Simulation summary

| Formula | Symmetry | System | Method | Result |
|---|---|---|---|---|
| lithium gallium aluminum oxide (Li2GaAlO4) | P2_1 | - | the Bethe-Salpeter equation (on r2SCAN's bands) | S_1 exciton binding energy (BSE) 0.732 eV; energy offset ΔE of the lowest optically bright exciton from the lowest singlet state 0.000 meV; E(first non-dark singlet) − E(S_1) 0.000 meV; total oscillator strength density of the lowest-lying bright exciton 2.28 per nm³; oscillator strength of the first bright exciton along its strongest polarization direction 6.8 per nm³; E(S_1) − E(T_1) 224.1 meV |
| sodium tantalum sulfide (Na3TaS4) | P-42_1c | - | the Bethe-Salpeter equation (on r2SCAN's bands) | S_1 exciton binding energy (BSE) 0.660 eV; energy offset ΔE of the lowest optically bright exciton from the lowest singlet state 84 meV; E(first non-dark singlet) − E(S_1) 84 meV; total oscillator strength density of the lowest-lying bright exciton 0.24 per nm³; oscillator strength of the first bright exciton along its strongest polarization direction 0.4 per nm³; E(S_1) − E(T_1) 125.1 meV |
| rhombohedral BaTiO3 | R3m | - | the Bethe-Salpeter equation (on r2SCAN's bands) | S_1 exciton binding energy (BSE) 0.416 eV; energy offset ΔE of the lowest optically bright exciton from the lowest singlet state 38 meV; E(first non-dark singlet) − E(S_1) 38 meV; E(S_1) − E(T_1) 106.4 meV |
| ilmenite CdTiO3 | - | - | the Bethe-Salpeter equation (on r2SCAN's bands) | S_1 exciton binding energy (BSE) 0.582 eV; energy offset ΔE of the lowest optically bright exciton from the lowest singlet state 0.000 meV; E(first non-dark singlet) − E(S_1) 0.000 meV; total oscillator strength density of the lowest-lying bright exciton 0.18 per nm³; oscillator strength of the first bright exciton along its strongest polarization direction 0.3 per nm³; E(S_1) − E(T_1) 113.5 meV |
| CdTi(BO3)2 | P312 | gap: G0W0 | the Bethe-Salpeter equation (on r2SCAN's bands) | S_1 exciton binding energy (BSE) 0.891 eV; energy offset ΔE of the lowest optically bright exciton from the lowest singlet state 95 meV; E(first non-dark singlet) − E(S_1) 0.000 meV; total oscillator strength density of the lowest-lying bright exciton 1.07 per nm³; oscillator strength of the first bright exciton along its strongest polarization direction 1.6 per nm³; E(S_1) − E(T_1) 217.7 meV |
| InTaF6 | R-3 | - | the Bethe-Salpeter equation (on r2SCAN's bands) | S_1 exciton binding energy (BSE) 1.120 eV; energy offset ΔE of the lowest optically bright exciton from the lowest singlet state 0.000 meV; total oscillator strength density of the lowest-lying bright exciton 0.25 per nm³; E(S_1) − E(T_1) 971.6 meV |
| CaICl | P3m1 | - | the Bethe-Salpeter equation (on r2SCAN's bands) | S_1 exciton binding energy (BSE) 1.119 eV; energy offset ΔE of the lowest optically bright exciton from the lowest singlet state 1 meV; total oscillator strength density of the lowest-lying bright exciton 3.14 per nm³; E(S_1) − E(T_1) 208.9 meV |
| potassium thallium chloride (KTlCl2) | P4/nmm | - | the Bethe-Salpeter equation (on r2SCAN's bands) | S_1 exciton binding energy (BSE) 0.642 eV; energy offset ΔE of the lowest optically bright exciton from the lowest singlet state 12 meV; total oscillator strength density of the lowest-lying bright exciton 2.34 per nm³; oscillator strength of the first bright exciton along its strongest polarization direction 3.5 per nm³; E(S_1) − E(T_1) 198.2 meV |
| L-SbOF | - | - | the Bethe-Salpeter equation (on r2SCAN's bands) | S_1 exciton binding energy (BSE) 0.491 eV; energy offset ΔE of the lowest optically bright exciton from the lowest singlet state 34 meV; E(first non-dark singlet) − E(S_1) 34 meV; E(S_1) − E(T_1) 539.6 meV |
| ZnZr(BO3)2 | R-3 | gap: G0W0 | the Bethe-Salpeter equation (on r2SCAN's bands) | S_1 exciton binding energy (BSE) 1.023 eV; energy offset ΔE of the lowest optically bright exciton from the lowest singlet state 0.000 meV; E(first non-dark singlet) − E(S_1) 0.000 meV; total oscillator strength density of the lowest-lying bright exciton 0.33 per nm³; oscillator strength of the first bright exciton along its strongest polarization direction 1.0 per nm³; E(S_1) − E(T_1) 130.7 meV |
| potassium scandium oxide (KScO2) | R-3m | - | the Bethe-Salpeter equation (on r2SCAN's bands) | S_1 exciton binding energy (BSE) 0.917 eV; energy offset ΔE of the lowest optically bright exciton from the lowest singlet state 0.000 meV; E(first non-dark singlet) − E(S_1) 0.000 meV; total oscillator strength density of the lowest-lying bright exciton 1.73 per nm³; oscillator strength of the first bright exciton along its strongest polarization direction 2.6 per nm³; E(S_1) − E(T_1) 176.5 meV |
| cesium gold telluride (Cs3AuTe2) | R-3c | - | the Bethe-Salpeter equation (on r2SCAN's bands) | S_1 exciton binding energy (BSE) 0.537 eV; E(S_1) − E(T_1) 237.3 meV |
| copper niobium oxide (CuNbO3) | C2/m | - | the Bethe-Salpeter equation (on r2SCAN's bands) | S_1 exciton binding energy (BSE) 0.454 eV; energy offset ΔE of the lowest optically bright exciton from the lowest singlet state 14 meV; E(first non-dark singlet) − E(S_1) 14 meV; total oscillator strength density of the lowest-lying bright exciton 0.19 per nm³; oscillator strength of the first bright exciton along its strongest polarization direction 0.6 per nm³; E(S_1) − E(T_1) 62.0 meV |
| cesium bismuth bromide (Cs3BiBr6) | P4_2/m | gap: HSE06 | the Bethe-Salpeter equation (on r2SCAN's bands) | S_1 exciton binding energy (BSE) 1.107 eV; energy offset ΔE of the lowest optically bright exciton from the lowest singlet state 0.000 meV; E(first non-dark singlet) − E(S_1) 0.000 meV; total oscillator strength density of the lowest-lying bright exciton 0.53 per nm³; oscillator strength of the first bright exciton along its strongest polarization direction 1.6 per nm³; E(S_1) − E(T_1) 640.8 meV |
| CsS2O3 | C2 | gap: G0W0 | the Bethe-Salpeter equation (on r2SCAN's bands) | S_1 exciton binding energy (BSE) 2.681 eV; energy offset ΔE of the lowest optically bright exciton from the lowest singlet state 1190 meV; E(first non-dark singlet) − E(S_1) 306 meV; total oscillator strength density of the lowest-lying bright exciton 0.88 per nm³; oscillator strength of the first bright exciton along its strongest polarization direction 2.6 per nm³; E(S_1) − E(T_1) 606.3 meV |
| K2GeBr2Cl2 | Pbam | - | the Bethe-Salpeter equation (on r2SCAN's bands) | S_1 exciton binding energy (BSE) 0.956 eV; energy offset ΔE of the lowest optically bright exciton from the lowest singlet state 463 meV; E(first non-dark singlet) − E(S_1) 0.000 meV; total oscillator strength density of the lowest-lying bright exciton 0.16 per nm³; oscillator strength of the first bright exciton along its strongest polarization direction 0.5 per nm³; E(S_1) − E(T_1) 709.2 meV |
| alpha-NaOH | Cmcm | - | the Bethe-Salpeter equation (on r2SCAN's bands) | S_1 exciton binding energy (BSE) 1.326 eV; energy offset ΔE of the lowest optically bright exciton from the lowest singlet state 0.000 meV; total oscillator strength density of the lowest-lying bright exciton 1.85 per nm³; oscillator strength of the first bright exciton along its strongest polarization direction 5.6 per nm³; E(S_1) − E(T_1) 243.9 meV |
| demicheleite-(Cl) (BiSCl) | Pnma | - | the Bethe-Salpeter equation (on r2SCAN's bands) | S_1 exciton binding energy (BSE) 0.178 eV; E(S_1) − E(T_1) 28.1 meV |
| SrCaNH | F-43m | gap: G0W0 | the Bethe-Salpeter equation (on r2SCAN's bands) | S_1 exciton binding energy (BSE) 0.493 eV; energy of the first bright exciton relative to the lowest singlet 133 meV; E(first non-dark singlet) − E(S_1) 133 meV; total oscillator strength density of the lowest-lying bright exciton 0.16 per nm³; oscillator strength of the first bright exciton along its strongest polarization direction 0.2 per nm³; E(S_1) − E(T_1) 25.5 meV |
| cesium silver scandium chloride (Cs2AgScCl6) | Fm-3m | gap: HSE06 | the Bethe-Salpeter equation (on r2SCAN's bands) | S_1 exciton binding energy (BSE) 0.991 eV; energy offset ΔE of the lowest optically bright exciton from the lowest singlet state 40 meV; total oscillator strength density of the lowest-lying bright exciton 0.71 per nm³; oscillator strength of the first bright exciton along its strongest polarization direction 0.7 per nm³; E(S_1) − E(T_1) 210.3 meV |
| cesium rubidium sulfide (CsRbS) | F-43m | - | the Bethe-Salpeter equation (on r2SCAN's bands) | S_1 exciton binding energy (BSE) 0.663 eV |
| delta-AlO(OH) | Pmn2_1 | gap: G0W0 | the Bethe-Salpeter equation (on r2SCAN's bands) | S_1 exciton binding energy (BSE) 0.541 eV; energy offset ΔE of the lowest optically bright exciton from the lowest singlet state 0.000 meV; total oscillator strength density of the lowest-lying bright exciton 1.82 per nm³; oscillator strength of the first bright exciton along its strongest polarization direction 5.5 per nm³; E(S_1) − E(T_1) 85.9 meV |
| GeO2 | P-31m | gap: G0W0 | the Bethe-Salpeter equation (on r2SCAN's bands) | S_1 exciton binding energy (BSE) 1.130 eV; energy offset ΔE of the lowest optically bright exciton from the lowest singlet state 0.000 meV; total oscillator strength density of the lowest-lying bright exciton 0.29 per nm³; oscillator strength of the first bright exciton along its strongest polarization direction 0.4 per nm³; E(S_1) − E(T_1) 314.6 meV |
| lithium niobium chloride (LiNbCl6) | R-3 | - | the Bethe-Salpeter equation (on r2SCAN's bands) | S_1 exciton binding energy (BSE) 1.436 eV; energy of the first bright exciton relative to the lowest singlet 439 meV; total oscillator strength density of the lowest-lying bright exciton 0.29 per nm³; oscillator strength of the first bright exciton along its strongest polarization direction 0.9 per nm³; E(S_1) − E(T_1) 268.3 meV |
| rhombohedral perovskite CsGeCl3 | - | - | the Bethe-Salpeter equation (on r2SCAN's bands) | S_1 exciton binding energy (BSE) 0.179 eV; energy offset ΔE of the lowest optically bright exciton from the lowest singlet state 0.000 meV; E(first non-dark singlet) − E(S_1) 0.000 meV; total oscillator strength density of the lowest-lying bright exciton 0.56 per nm³; oscillator strength of the first bright exciton along its strongest polarization direction 0.8 per nm³; E(S_1) − E(T_1) 80.9 meV |
| cesium copper oxide (CsCuO2) | Cmcm | - | the Bethe-Salpeter equation (on r2SCAN's bands) | S_1 exciton binding energy (BSE) 1.960 eV; energy offset ΔE of the lowest optically bright exciton from the lowest singlet state 1389 meV; E(first non-dark singlet) − E(S_1) 689 meV; total oscillator strength density of the lowest-lying bright exciton 7.33 per nm³; oscillator strength of the first bright exciton along its strongest polarization direction 22.0 per nm³; E(S_1) − E(T_1) 599.5 meV |
| cesium magnesium indium fluoride (CsMg2InF6) | Fm-3m | - | the Bethe-Salpeter equation (on r2SCAN's bands) | S_1 exciton binding energy (BSE) 1.089 eV; energy offset ΔE of the lowest optically bright exciton from the lowest singlet state 0.000 meV; E(first non-dark singlet) − E(S_1) 0.000 meV; total oscillator strength density of the lowest-lying bright exciton 15.83 per nm³; oscillator strength of the first bright exciton along its strongest polarization direction 15.8 per nm³; E(S_1) − E(T_1) 1414.5 meV |
| lithium rhodium titanium oxide (LiRhTiO4) | Imma | - | the Bethe-Salpeter equation (on r2SCAN's bands) | S_1 exciton binding energy (BSE) 0.387 eV; E(first non-dark singlet) − E(S_1) 0.000 meV; E(S_1) − E(T_1) 219.7 meV |
| CaHF | P4/nmm | gap: HSE06 | the Bethe-Salpeter equation (on r2SCAN's bands) | S_1 exciton binding energy (BSE) 0.850 eV; energy offset ΔE of the lowest optically bright exciton from the lowest singlet state 680 meV; E(first non-dark singlet) − E(S_1) 680 meV; E(S_1) − E(T_1) 186.7 meV |
| CsTl2TaSe4 | I-42m | - | the Bethe-Salpeter equation (on r2SCAN's bands) | S_1 exciton binding energy (BSE) 0.331 eV; energy offset ΔE of the lowest optically bright exciton from the lowest singlet state 95 meV; E(S_1) − E(T_1) 246.8 meV |
| schafarzikite-type ZnSb2O4 | - | - | the Bethe-Salpeter equation (on r2SCAN's bands) | S_1 exciton binding energy (BSE) 0.457 eV; energy offset ΔE of the lowest optically bright exciton from the lowest singlet state 278 meV; E(first non-dark singlet) − E(S_1) 183 meV; E(S_1) − E(T_1) 240.2 meV |
| strontium uranium oxide (SrUO4) | R-3m | - | the Bethe-Salpeter equation (on r2SCAN's bands) | S_1 exciton binding energy (BSE) 0.713 eV; energy offset ΔE of the lowest optically bright exciton from the lowest singlet state 43 meV; total oscillator strength density of the lowest-lying bright exciton 6.24 per nm³; E(S_1) − E(T_1) 296.9 meV |